The Hf_Al–v_N pair in AlN (charge 0, spin 1, about Cs symmetry, nucleus: Al with 3 N at 1.90 to 1.92 Å, 2.92 Å from the atom with the most spin, mean of 2 alike) was studied in DD-PBE0 on HSE06 geometries (remark: the isotropic part lacks core polarization), where its isotropic ²⁷Al HFCC equals 99.7 MHz and its axial part b of the aluminum-27 hyperfine interaction (A∥ = A_iso + 2b) equals 8.59 MHz.